First-principles data

| Compound | System | Method | Remark | Result |
|---|---|---|---|---|
| bare Cu(111) | phenol adsorbed, 0.88 nm² cell | transition-state theory on rev-vdW-DF2//r²SCAN+rVV10 | this method missed its lab check on desorption | Arrhenius activation energy of molecular desorption (250 °C) 0.57 eV; log10 of the rate constant of molecular desorption in s⁻¹ (150 °C) 9.6; log10 of the rate constant of molecular desorption in s⁻¹ (250 °C) 10.9; log10 of the rate constant of molecular desorption in s⁻¹ (350 °C) 11.8; log10 of the rate constant of molecular desorption in s⁻¹ (450 °C) 12.4 |
| H₂O + GeH(OH)₃ → H₂ + Ge(OH)₄ (in water) | solutes in molecular (undissociated) form, 1 M in pure water, implicit solvation only | ωB97M-V/SMD//B3LYP-D4 | checked against only a few measurements | Gibbs energy of reaction at 25 °C -14.8 kJ/mol; electronic energy of reaction -2.6 kJ/mol |
| the aqueous cleavage of the Zr-O bond of Zr(OH)3-OSi(OH)3 (a cluster model of a silicate of Zr) by OH⁻ | 3 further explicit waters, etchant at 1 mol/L, hydrolysis | ωB97M-V/C-PCM//B3LYP-D4 | this method missed its lab check; the metal has fewer neighbors than in many solids, so may react far more easily than its film; the metal may hold too few waters; ωB97M-V's barriers on metals are below measured ones; forms with a further bridge, which can be much lower, were left out | Gibbs energy barrier at 25 °C (largest rise from the reactants or any minimum reached first) 54.9 kJ/mol; log10 of the Eyring rate per bond in s⁻¹ (25 °C, 1 mol/L of etchant) 3.2 |
| GaN (wurtzite), Y content 41.7% of cation sites | zero stress, one Ga₂₈Y₂₀N₄₈ special quasirandom structure (SQS), single-domain | DFT (PBEsol) | not checked against measurements | elastic constant C11 207 GPa; elastic constant C12 118 GPa; elastic constant C13 114 GPa; elastic constant C33 174 GPa; elastic constant C44 55 GPa |